With HSE06 on r2SCAN geometries, we obtain for an O atom (bonded to 1 In and 2 Ga; 2.96 Å from the defect) at an O vacancy (charge 0; the missing O was bonded to 2 In and 1 Ga; nearest metals In at 1.6 Å, Ga at 1.9 Å, In at 2.0 Å, Ga at 3.2 Å and Ga at 3.2 Å) in a-InGaZnO (In:Ga:Zn = 1:3:2) (remark: such values missed their lab check; a learned potential made the glass) a nuclear quadrupole coupling constant C_Q of ¹⁷O of 6.00 MHz.
Calculations on SiO* dissociation to O* and Si* on the Al/Ir-terminated IrAl(110) surface with r2SCAN+rVV10//rev-vdW-DF2 (remark: the same calculation in rev-vdW-DF2 missed its lab check; only an estimate, as no saddle converged) yield an energy of the activated complex relative to the reactant in the gas phase of -2.70 eV.
Calculations on the gas-phase ion-pair formation e⁻ + Ta(NMe2)2 → Ta(NMe2)⁺ + NMe2⁻ + e⁻ with B2GP-PLYP-D3(BJ)//ωB97X-D3(BJ) (remark: not checked against measurements; a ground state's spin is unsure) yield a thermochemical onset at 0 K of 10.12 eV.
Calculations on InGaZnO4 (R3m) with Hf on 4% of the Ga sites (4.9×10²⁰ cm⁻³) (crystal with Ga and Zn in separate layers, periodic array of neutral dopants, at the undoped r2SCAN lattice, no spin-orbit coupling) with LAK on r2SCAN geometries (remark: the same calculation in HSE06 missed its lab check) yield a calculated E$_{g}$(doped) − E$_{g}$(undoped), taken between host-like band edges of 0.032 eV.
Calculations on the point defect Mg$_{i}$ in ordered inverse spinel dizinc stannate (P4$_{1}$22) with DD-RSH-CAM + a hydrogenic model with r2SCAN's band mass (remark: a lower state may be missing; the host's gap may be too wide; this method missed its lab check) yield a trap level E$_{t}$ − E$_{v}$ (0/+) of 4.75 eV and a trap depth E$_{c}$ − E$_{t}$ (0/+) of 0.03 eV.
Calculations on an isolated pair of neutral Ti and Pb atoms (lowest electronic state found, relative to the separate atoms) with scalar-relativistic CCSD(T) (remark: not checked against measurements; lacks spin-orbit coupling, which matters here; less sure, as one determinant describes the pair poorly) yield an interaction potential at an internuclear distance of 1.6 Å of 17.64 eV and an interaction potential at an internuclear distance of 2.4 Å of -0.758 eV.
With LAK ΔSCF on r2SCAN geometries, we obtain for an O atom (neighbours In at 2.17 Å (which has 6 O), In at 2.18 Å (6 O), In at 2.20 Å (5 O), In at 2.24 Å (4 O); 3.14 Å from the defect) at an O vacancy holding one H (charge -1; as H on metal; the missing O was bonded to 4 In; nearest metals In at 2.1 Å, In at 2.3 Å, In at 2.3 Å, In at 2.6 Å and Ga at 3.1 Å) in amorphous In-Ga oxide (In:Ga = 1:1) (remark: not checked against measurements; a learned potential made the glass; it may ionize in a larger cell; metals trap two of the electrons, and in HSE06 such forms are almost never as stable as charge +1; without the cell's charged background, about 0.2 eV higher per unit of positive charge) a XPS chemical shift ΔE$_{b}$ of the O 1s level relative to its mean in the defect-free film of 0.01 eV.
Calculations on an In atom (bonded to 5 O; 3.09 Å from the defect) at interstitial H (charge -1; as a hydroxyl; nearest metals Zn at 2.3 Å, In at 2.6 Å, In at 2.8 Å, Zn at 2.9 Å and In at 2.9 Å) in a-InGaZnO (In:Ga:Zn = 5:1:6) with LAK on r2SCAN geometries (remark: such values missed their lab check, which had only other elements; a learned potential made the glass; it may ionize in a larger cell; metals trap two of the electrons, and in HSE06 such forms are almost never as stable as charge +1; the sign means little, as η is near 1) yield an indium-115 quadrupolar coupling C_Q of 250 MHz.
With RPBE//r2SCAN+rVV10, we obtain for the reaction O-HfI3* + NH3 → O-HfI2(NH2)* + HI (co-reactant's ligand exchange; following O-H* + HfI4 → O-HfI3* + HI; the grafted Hf is bonded to one O and one OH of the surface) on α-cristobalite SiO$_{2}$(101) with 4.9 single Si-OH groups per nm² (1.63 nm² cell) (remark: not checked against measurements) a binding energy before reaction (negative if bound) of -0.73 eV, a net reaction energy including product desorption, from separated reactants to separated products of 0.58 eV, an E(separated products, best site found) − E(separated reactants) of 0.48 eV, a reaction energy from separated reactants to adsorbed products, before desorption of 0.52 eV and an energy of desorption of the gaseous product of 0.07 eV.
Calculations on F⁻-mediated splitting of SiH$_{2}$F-GeH$_{3}$ (SiGe model cluster) at its Si–Ge bond under aqueous conditions (3 further explicit waters, etchant at 1 mol/L, associative path) with DLPNO-CCSD(T)/CBS//B3LYP-D4 plus ωB97M-V/SMD solvation (remark: this method missed its lab check) yield a G(reactant complex) − G(separated reactants) at 25 °C of 40.6 kJ/mol, a G(first intermediate, adduct) − G(separated reactants) at 25 °C of 6.0 kJ/mol, a free energy of intermediate 2 (an adduct) with respect to the isolated reactants at 25 °C of 49.5 kJ/mol, a TS3 free energy vs. free reactants (Si-Ge bond rupture, 25 °C) of 53.0 kJ/mol, an INT3 free energy at 25 °C referenced to infinitely separated reactants (after bond scission, with a new group on the reaction center) of 25.3 kJ/mol and a Gibbs free energy of the fourth transition state (H transfer) relative to the separated reactants at 25 °C of 33.9 kJ/mol.
With HSE06 on r2SCAN geometries, we obtain for a Ga atom (bonded to 4 O; 3.33 Å from the defect) at an O vacancy (charge +2; the missing O was bonded to 1 In, 1 Ga and 1 Zn; nearest metals Zn at 1.9 Å, In at 2.2 Å, Ga at 2.5 Å, Ga at 3.2 Å and Ga at 3.3 Å) in underdense amorphous InGaZnO$_{4}$ of density 4.75 g/cm³ (remark: such values missed their lab check; a learned potential made the glass) a ⁷¹Ga C_Q of 30.2 MHz.
With scalar-relativistic r2SCAN, we obtain for the fluorine–cesium neutral-atom pair in isolation (lowest electronic state found, relative to the separate atoms) (remark: not checked against measurements) an interaction potential at an internuclear distance of 0.2 Å of 8861.4 eV, an interaction potential at an internuclear distance of 0.25 Å of 5456.4 eV, an interaction potential at an internuclear distance of 0.3 Å of 3613.4 eV, an interaction potential at an internuclear distance of 0.35 Å of 2520.3 eV, an interaction potential at an internuclear distance of 0.4 Å of 1799.4 eV and an interaction potential at an internuclear distance of 0.45 Å of 1301.0 eV.
With HSE06, we obtain for the point defect Al$_{C}$ in 4H-carborundum (in its lowest form at each charge) (remark: the same atoms are lower as another defect; not checked against measurements) a change in defect formation energy at -1.5% volumetric strain under hydrostatic deformation, charge state -1, Fermi level at the VBM of 434 meV, a change in defect formation energy at +1.5% volumetric strain under hydrostatic deformation, charge state -1, Fermi level at the VBM of -426 meV, an E$_{form}$(ε$_{biax}$ = -2%) − E$_{form}$(ε$_{biax}$ = 0), (001) plane, q = -1, E$_{F}$ = E$_{V}$ of 923 meV, an E$_{form}$(ε$_{biax}$ = +2%) − E$_{form}$(ε$_{biax}$ = 0), (001) plane, q = -1, E$_{F}$ = E$_{V}$ of -1090 meV, a ΔE$_{form}$ (-1% strain, uniaxial stress ∥ [100], q = -1, E$_{F}$ at VBM, most stable orientation) of 128 meV and a ΔE$_{form}$ (+1% strain, uniaxial stress ∥ [100], q = -1, E$_{F}$ at VBM, most stable orientation) of -238 meV.
With HSE06, we obtain for the point defect F$_{i}$ in zincblende indium monoarsenide (F$\bar{4}$3m) (with the pure elements as reservoirs) (remark: a lower state may be missing; not checked against measurements) a defect formation enthalpy with the Fermi energy at midgap of -2.00 eV, a favored charge state for the Fermi level at the gap center of -1 e, an E$_{form}$ at the VBM (q = +1) of -1.86 eV and an E$_{form}$ at the VBM (q = -1) of -1.79 eV.
Calculations on cobalt monoaluminide (Pm$\bar{3}$m) (in tension along [111], other stresses relaxed) with r²SCAN (remark: run without spin, though a magnetic state lies lower at the highest stress) yield an ε$_{trans}$ (⊥ load, ⊥ [1$\bar{1}$0]) at ε$_{axial}$ = +15% of -2.6 %, an ε$_{trans}$ (⊥ load, ⊥ [1$\bar{1}$0]) at ε$_{axial}$ = +17.5% of -3.1 %, an ε$_{trans}$ (⊥ load, ⊥ [1$\bar{1}$0]) at ε$_{axial}$ = +20% of -3.5 %, an ε$_{trans}$ (⊥ load, ⊥ [1$\bar{1}$0]) at ε$_{axial}$ = +22.5% of -4.0 %, an ε$_{trans}$ (⊥ load, ⊥ [1$\bar{1}$0]) at ε$_{axial}$ = +25% of -4.4 % and an ε$_{trans}$ (⊥ load, ⊥ [1$\bar{1}$0]) at ε$_{axial}$ = +27.5% of -4.8 %.
With r²SCAN, we obtain for interstitial P in zinc-blende GaP (F-43m) (charge -1) a mean Bader charge per atom for 2 Ga atoms lying 4.4 Å from the defect center of 0.81 e, a mean Bader charge per atom for 2 Ga atoms lying 4.5 Å from the defect center of 0.80 e and a mean Bader charge per atom for 2 Ga atoms lying 5.9 Å from the defect center of 0.78 e.
With r2SCAN+rVV10, we obtain for a regular Si-O bond near the interface of SiO2 on the polar faces of Al0.25Ga0.75N (1.6 Å into the amorphous SiO2 from interface 1, the metal face, (0001), of Al0.25Ga0.75N against SiO2, total charge 0, reaction: Si-O + H2 → Si-H + H-O) (remark: one path at one site in one model; may include a change elsewhere in the stack; not checked against measurements) a forward reaction barrier of 1.24 eV, a reverse activation energy of 1.52 eV and a reaction energy of -0.28 eV.
With PBEsol on r2SCAN geometries, we obtain for Co on Al's site in Ti2AlC (P63/mmc) (remark: not checked against measurements) a Co impurity formation energy, referenced to bulk Co and bulk Al of 2.08 eV.
With LAK on r2SCAN geometries, we obtain for a Ga atom (bonded to 4 O at 1.83 to 1.89 Å) (the higher in coupling of 2 such) in amorphous gallium zinc oxide with an atomic Ga:Zn ratio of 1:5 (defect-free, quenched sample 2) (remark: such values missed their lab check; a learned potential made the glass) a ⁷¹Ga C_Q of 21.1 MHz.
With HSE06, we obtain for a single F-for-O substitution in an amorphous oxide with cation composition In:Ga:Zn = 1:2:1 (at an O site originally bonded to Ga at 1.83 Å, In at 2.06 Å, Zn at 2.19 Å, Fermi level at the conduction band minimum, against ½F2 and ½O2) (remark: a learned potential made the glass; not checked against measurements; one site in one model; may include the glass's own relaxation) a formation energy in charge state +1 of -1.23 eV.
With r2SCAN+rVV10, we obtain for wz-Al$_{0.75}$Sc$_{0.25}$N:Ca,Hf with 4.17% Ca and 4.17% Hf as percentages of all cation sites (stress-free, one quasi-random Al32Sc12Hf2Ca2N48 cell, single domain) (remark: this method missed its lab check) a d$_{33}$ of 17.7 pm/V, a d$_{31}$ of -6.7 pm/V, a d$_{15}$ of -3.1 pm/V and a substrate-clamped piezoelectric response d33,f along c of 10.10 pm/V.
Calculations on BaNi$_{2}$P$_{4}$ (barium nickel phosphide) (I4/mmm) (r2SCAN structure) with r2SCAN + Boltzmann transport with a constant relaxation time (remark: this method missed its lab check on Hall coefficients for a constant mean free path) yield an ordinary R$_{H}$ (B ∥ a, B → 0, 295 K) of 3.26 ×10⁻¹⁰ m³/C, an initial slope dρ_H/dB of the ordinary Hall resistivity at 295 K for B ∥ c (negative if electron-like) of 2.94 ×10⁻¹⁰ m³/C and an ordinary R$_{H}$ at 295 K (low-field limit, directional average, negative if electron-like) of 3.15 ×10⁻¹⁰ m³/C.
With rev-vdW-DF2, we obtain for Cl atom transfer from adsorbed Al(CH$_{3}$)$_{2}$Cl$_{2}$ to the Al-terminated Al$_{3}$Ta(110) surface, leaving Al(CH$_{3}$)$_{2}$Cl* (remark: this method missed its lab check; an earlier saddle may be higher) an activation energy from the adsorbed reactant of 0.59 eV.
Calculations on the reaction N-H* + MoO2Cl2 → N-MoO2Cl* + HCl (first ligand exchange) on NH$_{2}$/H-terminated Si(100)-(2×1), one of each per dimer, with all NH$_{2}$ groups on the same side of the dimer row (1.18 nm² cell) with HSE06-D3(BJ)//r2SCAN+rVV10 with a CCSD(T) cluster correction (remark: not checked against measurements) yield an energy of desorption of the gaseous product of 0.76 eV.